{"formula": "MoO3-II", "sg": "P21/m", "case": "sheet, 1 layer", "xc": "rev-vdW-DF2", "ionization potential (IP) [eV]": 8.68, "measured": "MoO3 (Pnma): ionisation energy = 9.5 eV"}
{"formula": "InGa2AlSb4", "sg": "R3m", "case": "(11-20) surface, 8.8 Å film", "xc": "DFT (PBEsol)", "ionization potential (IP) [eV]": 4.65}
{"formula": "ordered Hf₀.₅Zr₀.₅O₂", "sg": "P2₁/c", "case": "(010) surface, 7.3 Å film", "xc": "DFT (PBEsol)", "ionization potential (IP) [eV]": 7.49}
{"formula": "Bi₄PO₄Cl", "sg": "C2/m", "case": "(010) surface, 3.8 Å film", "xc": "DFT (PBEsol)", "ionization potential (IP) [eV]": 4.36}
{"formula": "ZnGeN₂", "sg": "R3m", "case": "(112̄0) surface, 9.7 Å film", "xc": "vdW-DF2", "ionization potential (IP) [eV]": 5.66}
{"formula": "Al4PAsSb2", "sg": "Cm", "case": "(010) surface, 10.4 Å film", "xc": "DFT (r2SCAN)", "ionization potential (IP) [eV]": 5.21}
{"formula": "rock-salt MgS", "sg": "Fm-3m", "case": "(001) surface, 10.4 Å film", "xc": "HSE06@PBE", "ionization potential (IP) [eV]": 6.27}
{"formula": "brookite TiO₂", "sg": "Pbca", "case": "(010) surface, 13.8 Å film", "xc": "DFT-LDA", "ionization potential (IP) [eV]": 8.06, "measured": "TiO2 (anatase, I41/amd): ionisation energy = 7.3 eV (valence band maximum relative to vacuum)"}
{"formula": "ilmenite-type MgGeO₃", "sg": "R3̄", "case": "(0001) surface, 9.3 Å film", "xc": "DFT (PBE)", "ionization potential (IP) [eV]": 5.79}
{"formula": "ordered Mg₀.₂₅Cd₀.₂₅Zn₀.₅O", "sg": "P3m1", "case": "(112̄0) surface, 6.6 Å film", "xc": "PBE+D3", "ionization potential (IP) [eV]": 5.64}
{"formula": "GeSiO4", "sg": "Pmn21", "case": "(010) surface, 17.3 Å film", "xc": "PBE+D3", "ionization potential (IP) [eV]": 8.28}
{"formula": "ordered Sc₀.₆Al₀.₄N", "sg": "C2/m", "case": "(100) surface, 13.2 Å film", "xc": "DFT (PBE)", "ionization potential (IP) [eV]": 4.04}
{"formula": "AlGa₂As₂Sb", "sg": "Pmn2₁", "case": "(100) surface, 4.1 Å film", "xc": "vdW-DF-C09", "ionization potential (IP) [eV]": 5.12}
{"formula": "AlTaO4", "sg": "Pbcn", "case": "(010) surface, 16.9 Å film", "xc": "HSE06@PBE", "ionization potential (IP) [eV]": 8.36}
{"formula": "AgLaO₂", "sg": "P6₃/mmc", "case": "(112̄0) surface, 5.8 Å film", "xc": "PBE+D3(BJ)", "ionization potential (IP) [eV]": 3.69}
{"formula": "γ-InSe", "sg": "R3m", "case": "sheet, 1 layer", "xc": "r²SCAN+D3(BJ)", "ionization potential (IP) [eV]": 6.30}
{"formula": "GaIn₂Se₂S", "case": "atomically thin sheet", "xc": "DFT (PBE)", "remark": "doubtful", "ionization potential (IP) [eV]": 5.94}
{"formula": "PbSe", "sg": "Cmcm", "case": "atomically thin sheet, 4 layers", "xc": "rev-vdW-DF2", "ionization potential (IP) [eV]": 4.63}
{"formula": "rutile SnO₂", "sg": "P4₂/mnm", "case": "(001) surface, 4.8 Å film", "xc": "vdW-DF-cx", "ionization potential (IP) [eV]": 6.10, "measured": "SnO2 (P42/mnm): ionisation energy = 8.6 eV"}
{"formula": "SrLiSb", "sg": "Pnma", "case": "(010) surface, 4.7 Å film", "xc": "DFT-LDA", "ionization potential (IP) [eV]": 3.49}
{"formula": "Sc2F3Br3", "case": "Te substituting for Br in a sheet, 1 in 12", "xc": "r²SCAN+rVV10", "remark": "doubtful", "ionization potential (IP) [eV]": 5.52}
{"formula": "α-cristobalite SiO₂", "sg": "P4₁2₁2", "case": "(100) surface, 7.6 Å film", "xc": "DFT (PBEsol)", "ionization potential (IP) [eV]": 7.98, "measured": "SiO2 (amorphous): ionisation energy = 9.4 eV"}
{"formula": "Zn₃STe₂", "sg": "I4̄m2", "case": "(100) surface, 4.2 Å film", "xc": "DFT-LDA", "ionization potential (IP) [eV]": 5.26}
{"formula": "GaS", "case": "As substituting for S in a sheet, under +1.2% of biaxial strain in its plane, 12.5% As", "xc": "HSE03", "remark": "doubtful", "ionization potential (IP) [eV]": 6.31}